PET-OMat-S+D3(BJ) (machine-learned potential) run on IrCuGeS4 (space group Imma, #74), neutral Cu vacancy, 28-atom cell, μi = μi(pure element) finished: formation energy = 0.81 eV
DFT (PBEsol) run on Ba3SrPt3 (space group R-3), neutral Sr interstitial, 28-atom cell, from the pure elements finished: formation energy = -1.07 eV
MACE-MPA-0 (machine-learned potential) run on body-centered cubic Sr, neutral monovacancy, 32-atom cell, μi = μi(pure element) finished: formation energy = 0.79 eV
DFT (PBEsol) run on CuNpPO (space group P4/nmm, #129), neutral Cu antisite on the P site, 32-atom cell, μi = μi(pure element) finished: formation energy = 2.55 eV
PET-OMat-S (machine-learned potential) run on InAgMg14 (space group P4/mmm, #123), neutral N at an interstitial site, 32-atom cell, μi = μi(pure element) finished: formation energy = -1.39 eV
HSE06 hybrid DFT run on CuYbSb (space group P63/mmc, #194), neutral Cu vacancy, 24-atom cell, μi = μi(pure element) (remark: doubtful: it includes the strain energy of another functional's geometry) finished: formation energy = 0.39 eV
r2SCAN meta-GGA run on PtCaSr (space group F-43m, #216), neutral Pt vacancy, 48-atom cell, μi = μi(pure element) finished: formation energy = 2.61 eV
DFT (PBEsol) run on MoZrN2 (space group R-3, #148), neutral Mo vacancy (site 1 of 2), 48-atom cell, μi = μi(pure element) finished: formation energy = 2.08 eV
N12 run on GaSnCsF6 (space group P1, #1), neutral Ga self-interstitial, 27-atom cell, μi = μi(pure element) (remark: doubtful: it includes the strain energy of another functional's geometry) finished: formation energy = 2.15 eV
r2SCAN meta-GGA run on SrPd3P (space group C2/m), neutral P interstitial, 30-atom cell, from the pure elements finished: formation energy = 0.99 eV
PET-MAD-S 1.6 (machine-learned potential) run on YGa3Al2 (space group P-3m1), neutral Ga vacancy (14-fold site), 36-atom cell, from the pure elements finished: formation energy = 0.12 eV
DFT (PBEsol) run on Al3PtFe2 (space group P4/mmm, #123), neutral Fe vacancy, 24-atom cell, μi = μi(pure element) finished: formation energy = 0.98 eV
HSE06 hybrid DFT run on Na2ThAs2 (space group P-3m1), neutral As vacancy, 45-atom cell, from the pure elements (remark: doubtful: it includes the strain energy of another functional's geometry) finished: formation energy = 3.94 eV
r2SCAN+rVV10 run on SnTiZrS6 (space group P3m1, #156), neutral Sn self-interstitial, 36-atom cell, μi = μi(pure element) (remark: doubtful: it includes the strain energy of another functional's geometry) finished: formation energy = 1.08 eV
HSE06 hybrid DFT run on Zn5CdS5Te (space group P3m1, #156), neutral S vacancy (site 5 of 5), 36-atom cell, μi = μi(pure element) (remark: doubtful: it includes the strain energy of another functional's geometry) finished: formation energy = 3.87 eV
HSE06+D3(BJ) run on Pt3TaSe6Te2 (space group P3m1, #156), neutral Se vacancy (site 1 of 6), 36-atom cell, μi = μi(pure element) (remark: doubtful: it includes the strain energy of another functional's geometry) finished: formation energy = 2.82 eV